DFT results

According to GGA-PBEsol, Cs2MgC2O6 [R-3m] has a computed E_gap of 3.93 eV.
According to LDA (VWN), Ti4AuZnC2 [No. 187] has a computed E_gap of 0.00 eV.
Experimentally, Al0.5In0.5N (alloy, wurtzite, P63mc) has an optical gap of 2.56 eV (film, sputtered on sapphire, degenerate n-type 10^20-10^21 cm-3, Burstein-Moss shifted). According to HSE06, ordered Al0.5In0.5N [No. 26] has a computed E_gap of 2.52 eV.
According to HSE06, CsScW2O8 [No. 164] has a computed E_gap of 5.80 eV.
At the HSE06 level, Ti2SnC [R3m] (on the lattice of Ti2GaC) shows a computed E_gap of 0.00 eV.
At the HSE06 level, CGe8Si3 [P3m1] shows a computed E_gap of 0.00 eV.
At the HISS level, ordered Sr0.5Ca0.5AuGa [No. 164] (uniaxial ε_[1-100] = +1.5%, ε⊥ = 0) shows a computed E_gap of 0.00 eV.
At the PBE0 level, KTlCu4Nb2S8 [No. 6] shows a computed E_gap of 3.32 eV.
At the AM05+U level, MgZn5O6 [No. 164] (at a pressure of 6 GPa) shows a computed E_gap of 2.44 eV.
According to DD-RSH-CAM, RbAu2PSe4 [No. 23] (at a pressure of 1.5 GPa) has a computed E_gap of 2.06 eV.
Experimentally, SnS2 (P-3m1) has a band gap of 2.1 eV (n-type). At the HSE06+D3(BJ) level, berndtite (SnS2) [No. 164] (+1.6% [11-20] uniaxial strain) shows a computed E_gap of 2.17 eV.
According to MS0, HfSnSe2Te2 [C2/m] has a computed E_gap of 0.00 eV.
According to HSE06, BaAuO4 [No. 2] (cell parameters taken from BaCuO4) has a computed E_gap of 2.12 eV.
At the QSGW level, MgCN2 [R-3m] (+1% uniaxial strain along [0001]) shows a computed E_gap of 7.17 eV.
At the HSE06 level, Ge6Se2Te3S [No. 5] shows a computed E_gap of 0.41 eV.
According to r²SCAN, Li2LaPd2 [Fmmm] has a computed E_gap of 0.00 eV.
According to TPSS, GaIn4As3Bi2 [No. 160] has a computed E_gap of 0.00 eV.
At the LDA level, CdRhPdZn [No. 216] (cell parameters taken from MgRhPdZn) shows a computed E_gap of 0.00 eV.
According to PBEsol+DMFT, MnPd5 [P-62m] (+4.5% shear strain between [1-100] and [11-20]) (remark: not the ground state) has a computed E_gap of 0.00 eV.
At the r²SCAN level, ordered MgIn0.5Ga0.5 [No. 123] shows a computed E_gap of 0.00 eV.
At the r2SCAN+SOC level, Al3Tl2P3S3 [Pm] shows a computed E_gap of 1.44 eV.
According to TPSSh, ordered LiBS0.5TeSe0.5 [No. 5] has a computed E_gap of 2.17 eV.
As measured, CuSbS2 (Pnma) has a band gap of 1.5 eV (direct, p-type). According to HSE06, chalcostibite CuSbS2 [Pnma] (+3% uniaxial strain along [100]) has a computed E_gap of 1.59 eV.
Experiment gives AuSn (B8_1, P63/mmc) a band gap of 0 eV (a metal, no gap). At the HSE06 level, AuSn [No. 139] shows a computed E_gap of 0.00 eV.
At the revPBE0 level, Cu2ZnSnS4 [I-4] (+2.4% biaxial strain in the (001) plane, other dimensions held) shows a computed E_gap of 1.87 eV.
At the HSE06 level, La3AuGa2 [No. 123] (biaxially strained by -1.5% in the (001) plane) shows a computed E_gap of 0.00 eV.
At the GGA-PBEsol level, Ag2Ni3In [No. 166] (cell parameters taken from Mg2Ni3In) shows a computed E_gap of 0.00 eV.
At the HSE06 level, Pb3SnS4 [No. 38] (biaxially strained by +0.8% in the (001) plane) shows a computed E_gap of 1.46 eV.
At the GW (G₀W₀@r2SCAN) level, ZrRu2Si [No. 225] (-3% [001] uniaxial strain) shows a computed E_gap of 0.46 eV.
At the HSE06 level, K2NaInI4 [No. 10] shows a computed E_gap of 3.48 eV.
At the DSH level, AuSbS2 [No. 62] shows a computed E_gap of 1.40 eV.
According to HSE06, AuInGe2O6 [No. 146] (remark: doubtful: the k-mesh, or the interpolation on it, may be too coarse) has a computed E_gap of 0.00 eV.